## NaPbTlBr6 (P312)
DFT-HSE06 results
calculated smallest direct gap: 2.433 eV
shear modulus (Hill average): 4.57 GPa
Young's modulus (Hill average): 12.34 GPa
elastic constant C11: 24.63 GPa
elastic constant C12: 14.54 GPa
elastic constant C13: 8.32 GPa

## 8H-carborundum (P6₃mc, no. 186), under uniaxial strain of +3% in the [11̄00] direction
Tersoff (force field) results
energy relative to the unstrained cell: 12.74 meV/atom
uniaxial stress, positive in tension: 13.08 GPa

## TiSi2C3 (I-4m2)
PBEsol on HSE06 bands + spin-orbit coupling results
electron mobility at 300 K (mean over directions): 64.51 cm²/(V s)
electron mobility at 300 K (in the basal plane): 89.94 cm²/(V s)
electron mobility at 300 K (along c): 13.64 cm²/(V s)
electron mobility at 300 K (along the stress): 13.64 cm²/(V s)
electron mobility at 300 K (across the stress, on average): 89.94 cm²/(V s)

## tetragonal magnesium boronitride (P4/mmm, no. 123), biaxially strained by +3% in the (001) plane, cell otherwise fixed
DFT-HSE06 results
mean distance to the nearest neighbour: 1.758 Å
shortest distance from B to its first shell of neighbours: 1.342 Å
longest distance from B to its first shell of neighbours: 1.342 Å